formula & space group & functional & result & measured \\
\hline
CaLaNpO$_6$ & P$\bar{3}$1c, no. 163 & r2SCAN + spin-orbit coupling & spin-splitting energy ΔE (VB) 0.00 meV; valence-band spin-splitting coefficient α 0.00 eV Å; conduction-band spin splitting Δ$_c$ 0.00 meV; CB spin-splitting coefficient α 0.00 eV Å & - \\
RbCoNpN$_3$ & P$\bar{1}$, no. 2 & r²SCAN & energy separation to the next valence band of the same spin 0.30 eV & - \\
BaZn$_2$GaP & I4mm, no. 107 & r²SCAN & closest Ga–P contact distance 2.46 Å; closest Zn–Ga contact distance 2.54 Å; closest Ba–P contact distance 3.38 Å & - \\
Y$_3$ZrSb$_4$ & Cmmm, no. 65 & r2SCAN+rVV10 & CIE 1976 lightness 71; a* value -2; colour coordinate b* 4; colour coordinate C* (CIELAB) 5 & - \\
Sr$_2$Pd$_3$AsP$_2$ & Immm, no. 71 & r²SCAN & elastic stiffness C11 161 GPa; elastic stiffness C12 57.2 GPa; elastic stiffness C13 79.5 GPa; elastic stiffness C22 131 GPa; elastic stiffness C23 60.3 GPa; elastic stiffness C33 176 GPa & - \\
LaCoAsN & P4/nmm & r²SCAN & bare conduction-electron plasma energy E$_p$ 3.18 eV; lowest of the three principal unscreened plasma energies 2.51 eV; lowest plasmon energy 14.09 eV; total solar absorptance of an opaque surface 65 %; visible light transmittance of a 10 nm film 44 %; width of the hyperbolic region 0.00 eV & - \\
TaTe2 & Pnma & r2SCAN+rVV10 & 5d-projected local density of states at the Fermi level per eV per tantalum atom 0.78; 5s-projected local density of states at the Fermi level per eV per tellurium atom 0.012; 5p-projected local density of states at the Fermi level per eV per tellurium atom 0.25 & - \\
LaAc4N5 & I4 & r²SCAN & actinium 5f occupation number per atom 0.4; actinium 5f band centre (filled states only, valence band top at zero) -2.36 eV; nitrogen 2p occupation number per atom 3.9; nitrogen 2p band centre (filled states only, valence band top at zero) -1.60 eV & - \\
C$_{10}$H$_6$Br$_2$Cl$_2$CuF$_2$N$_2$ & P2$_1$/c, no. 14 & r2SCAN+rVV10 & copper 3d occupation number per atom 9.3; copper 3d band centre (filled states only, valence band top at zero) -2.42 eV; carbon 2p occupation number per atom 2.5; carbon 2p band centre (filled states only, valence band top at zero) -5.60 eV; nitrogen 2p occupation number per atom 3.4; nitrogen 2p band centre (filled states only, valence band top at zero) -5.54 eV & - \\
KMgCl$_3$ & Pm$\bar{3}$m, no. 221 & r²SCAN & energy above the hull (EAH) 21 meV atom⁻¹; cohesive energy (E$_{coh}$) 3.49 eV/atom; D$_{calc}$ 2.30 g cm⁻³ & KMgCl3 (phase not stated): density = 2.2 g/cm³ \\
HfTa2Nb2 & R-3m & r²SCAN & 5d-projected local density of states at the Fermi level per eV per hafnium atom 1.02; 5d-projected local density of states at the Fermi level per eV per tantalum atom 1.10; 4d-projected local density of states at the Fermi level per eV per niobium atom 1.27 & - \\
Sc$_8$PSe$_4$S$_3$ & R$\bar{3}$m, no. 166 & r²SCAN & width of the hyperbolic region 0.45 eV; avg. Im ε$_{inter}$ for λ from 800 to 2500 nm 15 & - \\